Formula	Symmetry	System	Method	Remark	Result
SnZrY	No. 129	on the lattice of YZrBi	PBEsol	-	DOS near EF (about ±0.2 eV) 0.886 states/eV per atom
W4Ti5	No. 164	on the lattice of V5W4	HISS	-	DOS near EF (about ±0.2 eV) 0.800 states/eV per atom
CuZn6	Fm-3m	-	HISS	-	DOS near EF (about ±0.2 eV) 0.232 states/eV per atom
UCu3O4	No. 139	-	TASK	doubtful	DOS near EF (about ±0.2 eV) 0.149 states/eV per atom; near-EF spin polarization 72.07 %
CuNiCo	No. 99	-	HSE06	-	DOS near EF (about ±0.2 eV) 0.282 states/eV per atom; near-EF spin polarization -28.90 %; max. atomic spin moment ms 2.230 Bohr magnetons
Sn2AuNi2	No. 156	at 9 GPa	HSE12	-	DOS near EF (about ±0.2 eV) 0.253 states/eV per atom
VCu2TeS3	No. 8	+0.75% biaxial strain in the (001) plane	HISS+SOC	-	DOS near EF (about ±0.2 eV) 0.397 states/eV per atom
CuAu-type InMg	-	-	HSE06	-	DOS near EF (about ±0.2 eV) 0.355 states/eV per atom; mean Fermi velocity ⟨vF⟩ 14.02 10⁵ m/s
BiInY6O2	No. 225	-0.5% uniaxial strain along [110]	r2SCAN	-	DOS near EF (about ±0.2 eV) 0.888 states/eV per atom; energy difference ΔE with respect to the unstrained lattice 0.115 meV atom⁻¹; longitudinal stress in uniaxial tension (+) or compression (−) -0.390 GPa
Al3AuLa3Si2	No. 189	-	HSE06	-	DOS near EF (about ±0.2 eV) 0.387 states/eV per atom
MgRhZn	Imma	-	HSE06	-	DOS near EF (about ±0.2 eV) 0.278 states/eV per atom
MgNiTh2N4	Pmm2	+4.5% shear strain between [001] and [100]	PBEsol	-	DOS near EF (about ±0.2 eV) 0.240 states/eV per atom; energy difference ΔE with respect to the unstrained lattice 3.298 meV atom⁻¹; σ_shear 1.593 GPa